Computed values

## diamond cubic Si (No. 227), S_Si-Au_Si pair, charge 0, spin 1/2, about Cs symmetry, nucleus: Si with 3 Si at 2.32 to 2.34 Å and 1 Au at 2.35 Å, 2.35 Å from the atom with the most spin
PBEsol on HSE06 geometries results
remark: the isotropic part lacks core polarization
²⁹Si isotropic hyperfine coupling constant: 8.93 MHz
anisotropic HF interaction constant b for ²⁹Si (defined by A∥ = a + 2b): -0.38 MHz

## w-AlN, Li_Al-Ge_Al pair, charge +1, spin 1, about C1 symmetry, nucleus: N with 3 Al at 1.89 to 1.92 Å and 1 Li at 2.17 Å, with the most spin
HSE06 results
remark: the ground state is unsure
smallest-magnitude principal value of the ¹⁴N hyperfine tensor: -7.84 MHz
principal component of A(¹⁴N) with the second-largest magnitude: -8.14 MHz
largest-magnitude principal component of the nitrogen-14 hyperfine interaction: 45.4 MHz
core-polarization contribution to the ¹⁴N isotropic hyperfine coupling constant: -17.5 MHz

## gaseous SiH3(CF3), name: (trifluoromethyl)silane
binary-encounter-Bethe (BEB) theory on G0W0 levels//ωB97X-D3(BJ) results
remark: not checked against measurements
total ionisation cross section σ_ion for 200 eV electrons: 7.69 Å²
total ionisation cross section σ_ion for 500 eV electrons: 4.86 Å²
total ionisation cross section σ_ion for 1000 eV electrons: 3.04 Å²

## the reaction SiH3N(CH3)2* → SiH2N(CH3)2* + H* on Si-terminated C54-TiSi2(111) precovered with 8.8 Si per nm², 1.36 nm² cell
optB88-vdW//rev-vdW-DF2 results
remark: the same calculation in rev-vdW-DF2 missed its lab check on clean surfaces' barriers
activation energy from the adsorbed reactant: 0.77 eV
reverse activation barrier from the separately adsorbed products: 1.01 eV
apparent activation energy relative to the gas-phase reactant: -0.13 eV

## amorphous InGaZnO4 surface model (OH coverage = 6.9 nm⁻²), band of the symmetric C-H stretch of CH3 bonded to C (2 modes per cell) at the reacting site after the step O-AlMe(OiPr)* + H2O → O-Al(OH)(OiPr)* + CH4 (earlier: AlMe2(OiPr) monomer binds at O-H and loses Me as CH4), 1.2 nm² surface cell
PBEsol results
remark: such values missed their lab check in r2SCAN+rVV10; one small patch, and a learned potential made the glass; the product may have lower forms
harmonic vibrational frequency (intensity-weighted average): 2932 cm-1

## CHCHCHCHC* decomposition to CHCHC* and C2H2* over the Si-terminated (210) facet of HfSi (lattice parameters ordered b < c < a)
r²SCAN+rVV10//rev-vdW-DF2 results
remark: not checked against measurements
reaction energy relative to isolated adsorbed species, without coadsorbate interactions: 0.33 eV

## ferroelectric Pca2_1 ZrO2(001) film sandwiched between N-terminated ZrN(111) electrodes under short-circuit conditions, 8 cation planes thick, rock-salt ZrN strained to fit the film, single domain, polarization counted from cubic fluorite, at the interface that the polarization points away from
r²SCAN+rVV10 results
remark: not checked against measurements; the electrode is strained by up to 6.2%; an electrode reconstructed; an interface reacted; the film reconstructed here
interfacial density of contacts between film Zr and electrode Zr atoms: 17.5 per nm²
shortest Zr(film)–Zr(electrode) distance: 3.30 angstrom
mean interfacial contact distance d(Zr–Zr) between film and electrode: 3.69 angstrom

## product complex of the gas-phase ligand exchange Cu(iPr-amd) + Al(C2H5)3 → Cu(C2H5) + Al(iPr-amd)(C2H5)2, singlet; iPr-amd: N,N'-diisopropylacetamidinate
ωB97X-D3(BJ) results
copper–nitrogen distance for the bond that the reaction cleaves: 3.39 angstrom
Mayer bond order of the Cu–N bond broken in the reaction: 0.00
aluminum–carbon distance for the bond that the reaction cleaves: 3.93 angstrom
Mayer bond order of the Al–C bond broken in the reaction: 0.00
Cu–C separation for the bond created by the reaction: 1.93 angstrom
Cu-C Mayer bond order (bond formed by the reaction): 1.01